B1 indium(III) nitride (ε_biax = +1.6% in the (001) plane) was studied in GGA-PBEsol (remark: doubtful), where its electronic density of states near the Fermi level (within about 0.2 eV) equals 0.013 states/eV per atom. Within GGA-PBE, TiAs (Fm-3m) is found to have an electronic density of states near the Fermi level (within about 0.2 eV) of 0.801 states/eV per atom and a ⟨v_F⟩ of 4.265 10⁵ m/s. Within GGA-PBE, MgLa₆In (P4/mmm) (keeping the MgLa₆Al lattice) is found to have an electronic density of states near the Fermi level (within about 0.2 eV) of 1.235 states/eV per atom. dicobalt phosphide (Fm3̄m) (ε_biax = +2.25% in the (001) plane) was studied in GGA-PBE, where its electronic density of states near the Fermi level (within about 0.2 eV) equals 0.547 states/eV per atom and its ⟨v_F⟩ equals 4.692 10⁵ m/s. Within GGA-PBEsol, CoPd (P-6m2) (-1.2% uniaxial strain along [11-20]) is found to have an electronic density of states near the Fermi level (within about 0.2 eV) of 1.024 states/eV per atom, a ⟨v_F⟩ of 3.326 10⁵ m/s, a near-E_F spin polarization of -73.49 %, a max. atomic spin moment m_s of 1.907 μB, a strain energy E_s of 1.537 meV atom⁻¹ and a uniaxial normal stress (compression negative) of -3.127 GPa. Experimentally, unstrained CoPd (phase not stated) has an ordered moment of 2 μB (for Co, neutron diffraction). Within r²SCAN+D3(BJ), cubic NaWO₃ is found to have an electronic density of states near the Fermi level (within about 0.2 eV) of 0.195 states/eV per atom. Within r2SCAN meta-GGA, HfWN (P31m) (ε_biax = +2.4% in the (112̄0) plane) is found to have an electronic density of states near the Fermi level (within about 0.2 eV) of 0.278 states/eV per atom and an average in-plane stress (tensile positive) of 11.50 GPa. Within GGA-PBE, Nb₆PtAu (Pm3̄) is found to have an electronic density of states near the Fermi level (within about 0.2 eV) of 1.225 states/eV per atom. B19 WIr (Pmma) (+2.25% shear, axes [001] and [010]) was studied in DFT-LDA, where its electronic density of states near the Fermi level (within about 0.2 eV) equals 0.626 states/eV per atom and its ⟨v_F⟩ equals 5.720 10⁵ m/s. PdTaNbSe₆ (Cm) (ε_biax = +1.5% in the (001) plane) was studied in DFT-LDA, where its electronic density of states near the Fermi level (within about 0.2 eV) equals 0.166 states/eV per atom. Within r2SCAN meta-GGA, gamma-TiCu (P4/nmm) (uniaxial strain ε = -1.5% along [110]) is found to have an electronic density of states near the Fermi level (within about 0.2 eV) of 0.582 states/eV per atom, a ⟨v_F⟩ of 3.972 10⁵ m/s, a strain energy E_s of 1.928 meV atom⁻¹ and a uniaxial normal stress (compression negative) of -2.539 GPa. InBSCl₄ (F4̄3m) was studied in GGA-PBEsol, where its electronic density of states near the Fermi level (within about 0.2 eV) equals 1.574 states/eV per atom. Within rSCAN, ordered GaAs₀.₅Sb₀.₅ (R3m) (keeping the In₂AsSb lattice) (remark: doubtful) is found to have an electronic density of states near the Fermi level (within about 0.2 eV) of 0.054 states/eV per atom. Y₂GaPb₂As (Amm2) was studied in r2SCAN meta-GGA, where its electronic density of states near the Fermi level (within about 0.2 eV) equals 0.369 states/eV per atom. Within GGA-PBE, ordered In₀.₂₅Al₀.₇₅ (Cmmm) is found to have an electronic density of states near the Fermi level (within about 0.2 eV) of 0.404 states/eV per atom and a ⟨v_F⟩ of 11.49 10⁵ m/s. Within GGA-PBEsol, TaIrCo₂ (P4/mmm) (+3.38% shear, axes [110] and [001]) is found to have an electronic density of states near the Fermi level (within about 0.2 eV) of 0.830 states/eV per atom, a ⟨v_F⟩ of 3.040 10⁵ m/s, a strain energy E_s of 9.358 meV atom⁻¹ and a shear component of the stress tensor of 6.989 GPa.